Calculated properties

formula  space group  functional  remark  result  experiment
NiB4O7  Ama2  Boltzmann equation in r²SCAN+U  without scattering by spins  ratio of the best direction's lattice thermal conductivity to the worst's at 300 K by the Boltzmann equation in r2SCAN+U 1.40; lattice thermal conductivity in its worst direction at 300 K by the Boltzmann equation in r2SCAN+U 17.34 W/(m K); mean lattice thermal conductivity in r2SCAN+U at 300 K 21.1 W/(m K)  -
AgCuO$_2$ (silver copper oxide)  No. 194  Boltzmann equation in r²SCAN+U  without scattering by spins  ratio of the best direction's lattice thermal conductivity to the worst's at 300 K by the Boltzmann equation in r2SCAN+U 1.14; lattice thermal conductivity in its worst direction at 300 K by the Boltzmann equation in r2SCAN+U 33.45 W/(m K); mean lattice thermal conductivity at 300 K by the Boltzmann equation in r2SCAN+U 35.05 W/(m K)  -
GeVO$_4$  No. 109  Boltzmann equation in r²SCAN+U  without scattering by spins  ratio of the best direction's lattice thermal conductivity to the worst's at 300 K by the Boltzmann equation in r2SCAN+U 1.28; lattice thermal conductivity in its worst direction at 300 K by the Boltzmann equation in r2SCAN+U 17.19 W/(m K); mean lattice thermal conductivity in r2SCAN+U at 300 K 18.8 W/(m K)  -
MnScO3  P63cm  Boltzmann equation in r²SCAN+U  without scattering by spins  ratio of the best direction's lattice thermal conductivity to the worst's at 300 K by the Boltzmann equation in r2SCAN+U 1.65; lattice thermal conductivity in its worst direction at 300 K by the Boltzmann equation in r2SCAN+U 7.37 W/(m K); mean lattice thermal conductivity in r2SCAN+U at 300 K 8.95 W/(m K)  -
ilmenite-type NiTiO$_3$  -  Boltzmann equation in r²SCAN+U  without scattering by spins  ratio of the best direction's lattice thermal conductivity to the worst's at 300 K by the Boltzmann equation in r2SCAN+U 1.05; lattice thermal conductivity in its worst direction at 300 K by the Boltzmann equation in r2SCAN+U 12.01 W/(m K); mean lattice thermal conductivity in r2SCAN+U at 300 K 12.2 W/(m K)  -
Ni$_2$FeF$_6$ (nickel iron fluoride)  No. 14  Boltzmann equation in r²SCAN+U  without scattering by spins  ratio of the best direction's lattice thermal conductivity to the worst's at 300 K by the Boltzmann equation in r2SCAN+U 1.48; lattice thermal conductivity in its worst direction at 300 K by the Boltzmann equation in r2SCAN+U 8.98 W/(m K); mean lattice thermal conductivity in r2SCAN+U at 300 K 10.5 W/(m K)  -
Co$_3$Mn$_7$O$_{11}$ (cobalt manganese oxide)  No. 1  Boltzmann equation in r²SCAN+U  without scattering by spins  ratio of the best direction's lattice thermal conductivity to the worst's at 300 K by the Boltzmann equation in r2SCAN+U 1.28; lattice thermal conductivity in its worst direction at 300 K by the Boltzmann equation in r2SCAN+U 3.29 W/(m K); mean lattice thermal conductivity in r2SCAN+U at 300 K 3.68 W/(m K)  -
Mg3NiO4  Pm-3m  Boltzmann equation in r²SCAN+U  without scattering by spins  ratio of the best direction's lattice thermal conductivity to the worst's at 300 K by the Boltzmann equation in r2SCAN+U 1.00; mean lattice thermal conductivity in r2SCAN+U at 300 K 38.1 W/(m K)  -
V3Si2O8  Pc  Boltzmann equation in r²SCAN+U  without scattering by spins  ratio of the best direction's lattice thermal conductivity to the worst's at 300 K by the Boltzmann equation in r2SCAN+U 1.04; lattice thermal conductivity in its worst direction at 300 K by the Boltzmann equation in r2SCAN+U 14.40 W/(m K); mean lattice thermal conductivity in r2SCAN+U at 300 K 14.64 W/(m K)  -
ZnNi$_4$O$_5$ (zinc nickel oxide)  No. 12  Boltzmann equation in r²SCAN+U  without scattering by spins  ratio of the best direction's lattice thermal conductivity to the worst's at 300 K by the Boltzmann equation in r2SCAN+U 1.50; lattice thermal conductivity in its worst direction at 300 K by the Boltzmann equation in r2SCAN+U 15.21 W/(m K); mean lattice thermal conductivity in r2SCAN+U at 300 K 19.3 W/(m K)  -
monoclinic CuO  -  Boltzmann equation in r²SCAN+U  without scattering by spins  ratio of the best direction's lattice thermal conductivity to the worst's at 300 K by the Boltzmann equation in r2SCAN+U 2.17; lattice thermal conductivity in its worst direction at 300 K by the Boltzmann equation in r2SCAN+U 31.72 W/(m K); mean lattice thermal conductivity in r2SCAN+U at 300 K 48.4 W/(m K)  thermal conductivity 13.5 W/(m K) (298 K)
VO  Cmcm  Boltzmann equation in r²SCAN+U  without scattering by spins  ratio of the best direction's lattice thermal conductivity to the worst's at 300 K by the Boltzmann equation in r2SCAN+U 1.29; lattice thermal conductivity in its worst direction at 300 K by the Boltzmann equation in r2SCAN+U 31.60 W/(m K); mean lattice thermal conductivity in r2SCAN+U at 300 K 35.3 W/(m K)  -
Cu$_5$MgO$_8$ (copper magnesium oxide)  No. 119  Boltzmann equation in r²SCAN+U  without scattering by spins  ratio of the best direction's lattice thermal conductivity to the worst's at 300 K by the Boltzmann equation in r2SCAN+U 1.19; lattice thermal conductivity in its worst direction at 300 K by the Boltzmann equation in r2SCAN+U 12.15 W/(m K); mean lattice thermal conductivity at 300 K by the Boltzmann equation in r2SCAN+U 13.67 W/(m K)  -
MnSnGeO$_6$  No. 102  Boltzmann equation in r²SCAN+U  without scattering by spins  ratio of the best direction's lattice thermal conductivity to the worst's at 300 K by the Boltzmann equation in r2SCAN+U 1.25; lattice thermal conductivity in its worst direction at 300 K by the Boltzmann equation in r2SCAN+U 21.20 W/(m K); mean lattice thermal conductivity in r2SCAN+U at 300 K 23.0 W/(m K)  -
Ba$_3$Y$_2$Cu$_2$PtO$_{10}$  No. 12  Boltzmann equation in r²SCAN+U  without scattering by spins  ratio of the best direction's lattice thermal conductivity to the worst's at 300 K by the Boltzmann equation in r2SCAN+U 1.50; lattice thermal conductivity in its worst direction at 300 K by the Boltzmann equation in r2SCAN+U 2.78 W/(m K); mean lattice thermal conductivity in r2SCAN+U at 300 K 3.60 W/(m K)  -
WBO$_3$  No. 15  Boltzmann equation in r²SCAN+U  without scattering by spins  ratio of the best direction's lattice thermal conductivity to the worst's at 300 K by the Boltzmann equation in r2SCAN+U 1.24; lattice thermal conductivity in its worst direction at 300 K by the Boltzmann equation in r2SCAN+U 26.53 W/(m K); mean lattice thermal conductivity at 300 K by the Boltzmann equation in r2SCAN+U 29.11 W/(m K); mean lattice thermal conductivity in r2SCAN+U at 300 K in grains of 20 nm 5.5 W/(m K)  -
NiPtO$_3$ (nickel platinum oxide)  No. 33  Boltzmann equation in r²SCAN+U  without scattering by spins  ratio of the best direction's lattice thermal conductivity to the worst's at 300 K by the Boltzmann equation in r2SCAN+U 1.14; lattice thermal conductivity in its worst direction at 300 K by the Boltzmann equation in r2SCAN+U 25.43 W/(m K); mean lattice thermal conductivity in r2SCAN+U at 300 K 27.4 W/(m K)  -
Cu2NiO3  Pmmn  Boltzmann equation in r²SCAN+U  without scattering by spins  ratio of the best direction's lattice thermal conductivity to the worst's at 300 K by the Boltzmann equation in r2SCAN+U 1.63; lattice thermal conductivity in its worst direction at 300 K by the Boltzmann equation in r2SCAN+U 15.59 W/(m K); mean lattice thermal conductivity in r2SCAN+U at 300 K 20.36 W/(m K)  -
Mg$_3$Ni$_3$MnO$_8$ (magnesium nickel manganese oxide)  No. 166  Boltzmann equation in r²SCAN+U  without scattering by spins  ratio of the best direction's lattice thermal conductivity to the worst's at 300 K by the Boltzmann equation in r2SCAN+U 1.29; lattice thermal conductivity in its worst direction at 300 K by the Boltzmann equation in r2SCAN+U 12.03 W/(m K); mean lattice thermal conductivity in r2SCAN+U at 300 K 13.2 W/(m K)  -
MgNiO$_2$ (magnesium nickel oxide)  No. 131  Boltzmann equation in r²SCAN+U  without scattering by spins  ratio of the best direction's lattice thermal conductivity to the worst's at 300 K by the Boltzmann equation in r2SCAN+U 1.03; lattice thermal conductivity in its worst direction at 300 K by the Boltzmann equation in r2SCAN+U 39.55 W/(m K); mean lattice thermal conductivity at 300 K by the Boltzmann equation in r2SCAN+U 39.89 W/(m K); mean lattice thermal conductivity in r2SCAN+U at 300 K in grains of 20 nm 7.2 W/(m K)  -
Sr$_{16}$Cu$_8$O$_{23}$ (strontium copper oxide)  No. 2  Boltzmann equation in r²SCAN+U  without scattering by spins  ratio of the best direction's lattice thermal conductivity to the worst's at 300 K by the Boltzmann equation in r2SCAN+U 1.21; lattice thermal conductivity in its worst direction at 300 K by the Boltzmann equation in r2SCAN+U 4.64 W/(m K); mean lattice thermal conductivity in r2SCAN+U at 300 K 5.22 W/(m K)  -
CuHg$_3$O$_4$ (copper mercury oxide)  No. 14  Boltzmann equation in r²SCAN+U  without scattering by spins  ratio of the best direction's lattice thermal conductivity to the worst's at 300 K by the Boltzmann equation in r2SCAN+U 1.60; lattice thermal conductivity in its worst direction at 300 K by the Boltzmann equation in r2SCAN+U 2.04 W/(m K); mean lattice thermal conductivity in r2SCAN+U at 300 K 2.61 W/(m K)  -
CuMg(SO$_4$)$_2$  No. 14  Boltzmann equation in r²SCAN+U  without scattering by spins  ratio of the best direction's lattice thermal conductivity to the worst's at 300 K by the Boltzmann equation in r2SCAN+U 1.63; lattice thermal conductivity in r2SCAN+U at 300 K in the worst direction 2.80 W/(m K); mean lattice thermal conductivity at 300 K by the Boltzmann equation in r2SCAN+U 3.96 W/(m K)  -
WSi2O6  C2/c  Boltzmann equation in r²SCAN+U  without scattering by spins  ratio of the best direction's lattice thermal conductivity to the worst's at 300 K by the Boltzmann equation in r2SCAN+U 1.89; lattice thermal conductivity in its worst direction at 300 K by the Boltzmann equation in r2SCAN+U 4.12 W/(m K); mean lattice thermal conductivity at 300 K by the Boltzmann equation in r2SCAN+U 5.64 W/(m K); mean lattice thermal conductivity in r2SCAN+U at 300 K in grains of 20 nm 3.1 W/(m K)  -